DFT results

barium gallium oxide Ba4GaO (space group P21/m, no. 11) / r²SCAN / crystallographic density Dx: 4.27 g cm⁻³ / formation energy ΔEcp relative to the most competing phases: 38 meV/atom / E_coh: 3.36 eV/atom / D(EF): 0.46 per eV per atom
Co3Pd5 (space group P4/mmm) / r²SCAN / crystallographic density Dx: 10.87 g cm⁻³ / formation energy ΔEcp relative to the most competing phases: 28 meV/atom / E_coh: 4.33 eV/atom / D(EF): 1.14 per eV per atom
Ca-Au-Ga compound CaAu2Ga (space group Pnma, no. 62) / r²SCAN / crystallographic density Dx: 10.29 g cm⁻³ / formation energy ΔEcp relative to the most competing phases: -8 meV/atom / E_coh: 3.62 eV/atom / D(EF): 0.27 per eV per atom
InBa2O3F (space group P4/nmm, no. 129) / r²SCAN / crystallographic density Dx: 6.24 g cm⁻³ / formation energy ΔEcp relative to the most competing phases: -20 meV/atom / E_coh: 5.08 eV/atom
Ca3Al2P4 (space group C2/c) / r²SCAN / crystallographic density Dx: 2.47 g cm⁻³ / formation energy ΔEcp relative to the most competing phases: -35 meV/atom / E_coh: 4.19 eV/atom [expt.: density 2.474 g/cm³ (monoclinic, 200 K, calculated from X-ray cell)]
La-Zn-Al compound La2Zn12Al5 (space group R-3m, no. 166) / r²SCAN / crystallographic density Dx: 6.22 g cm⁻³ / formation energy ΔEcp relative to the most competing phases: 38 meV/atom / E_coh: 2.55 eV/atom / D(EF): 0.32 per eV per atom
indium vanadium oxide In2V2O7 (space group C2/m, no. 12) / r2SCAN+rVV10 / crystallographic density Dx: 5.07 g cm⁻³ / formation energy ΔEcp relative to the most competing phases: 32 meV/atom / E_coh: 5.49 eV/atom
barium manganese tin telluride Ba15MnSn8Te24 (space group P1, no. 1) / HSEsol / crystallographic density Dx: 5.37 g cm⁻³ / formation energy ΔEcp relative to the most competing phases: 70 meV/atom
GaLaTeO6 (space group P-31c, no. 163) / r²SCAN / crystallographic density Dx: 5.96 g cm⁻³ / formation energy ΔEcp relative to the most competing phases: -32 meV/atom / E_coh: 5.14 eV/atom
barium hafnium sulfide BaHf4S8 (space group R-3m, no. 166) / r2SCAN+rVV10 / crystallographic density Dx: 5.45 g cm⁻³ / formation energy ΔEcp relative to the most competing phases: 13 meV/atom / E_coh: 6.06 eV/atom / D(EF): 0.32 per eV per atom
magnesium niobium molybdenum oxide MgNb8Mo7O32 (space group Cm, no. 8) / r2SCAN+U / crystallographic density Dx: 5.67 g cm⁻³ / formation energy ΔEcp relative to the most competing phases: 21 meV/atom
TiYSbO6 (space group Pna21, no. 33) / r²SCAN / crystallographic density Dx: 5.57 g cm⁻³ / formation energy ΔEcp relative to the most competing phases: -16 meV/atom / E_coh: 6.01 eV/atom
Dy-U-Ru compound Dy3U2Ru4 (space group I4/mmm, no. 139) / r²SCAN / crystallographic density Dx: 12.94 g cm⁻³ / formation energy ΔEcp relative to the most competing phases: 87 meV/atom / D(EF): 0.79 per eV per atom
wurtzite ZnTe (space group P63mc, no. 186) / r²SCAN / crystallographic density Dx: 5.61 g cm⁻³ / formation energy ΔEcp relative to the most competing phases: 6 meV/atom / E_coh: 2.43 eV/atom [expt.: ZnTe (F-43m): cohesive energy 109 kcal/mol; ZnTe (zincblende, F-43m): density 5.65 g/cm³ (300 K)]
Nb-W compound Nb5W3 (space group R-3m, no. 166) / r²SCAN / crystallographic density Dx: 12.33 g cm⁻³ / formation energy ΔEcp relative to the most competing phases: 10 meV/atom / E_coh: 7.04 eV/atom / D(EF): 0.77 per eV per atom
spinel Al2CdS4 / r²SCAN / crystallographic density Dx: 3.59 g cm⁻³ / formation energy ΔEcp relative to the most competing phases: 23 meV/atom / E_coh: 4.00 eV/atom [expt.: density 3.65 g/cm³ (spinel, metastable high-pressure phase, X-ray density)]
Mn2Co3Si (space group P63/mmc) / r²SCAN / crystallographic density Dx: 7.16 g cm⁻³ / formation energy ΔEcp relative to the most competing phases: 119 meV/atom / E_coh: 4.47 eV/atom / D(EF): 0.56 per eV per atom
manganese tin oxide MnSn15O32 (space group Fmmm, no. 69) / B3LYP / crystallographic density Dx: 6.67 g cm⁻³ / formation energy ΔEcp relative to the most competing phases: 12 meV/atom
Ca16Cr15TeO48 (space group P-1) / r2SCAN+U / crystallographic density Dx: 4.53 g cm⁻³ / formation energy ΔEcp relative to the most competing phases: 50 meV/atom
SrGeO3 (space group P-1, no. 2) / r²SCAN / crystallographic density Dx: 4.59 g cm⁻³ / formation energy ΔEcp relative to the most competing phases: -40 meV/atom / E_coh: 5.36 eV/atom [expt.: density 4.47 g/cm³ (triclinic, direct density measurement)]
calcium copper cobalt oxide Ca15Cu16CoO32 (space group C2/m, no. 12) / r2SCAN+U / crystallographic density Dx: 4.91 g cm⁻³ / formation energy ΔEcp relative to the most competing phases: 34 meV/atom
bismuth iridium selenide BiIrSe (space group P213, no. 198) / r²SCAN / crystallographic density Dx: 12.49 g cm⁻³ / formation energy ΔEcp relative to the most competing phases: -73 meV/atom / E_coh: 4.30 eV/atom [expt.: density 12.82 g/cm³ (pyrite type, 298 K, ordered, X-ray density)]
Lu-Pd-Ga compound LuPdGa (space group Pnma, no. 62) / r²SCAN / crystallographic density Dx: 10.44 g cm⁻³ / formation energy ΔEcp relative to the most competing phases: -51 meV/atom / E_coh: 4.67 eV/atom / D(EF): 0.50 per eV per atom
Ca26MgO54 (space group I4/mmm, no. 139) / r²SCAN / crystallographic density Dx: 3.32 g cm⁻³ / formation energy ΔEcp relative to the most competing phases: 102 meV/atom / E_coh: 4.64 eV/atom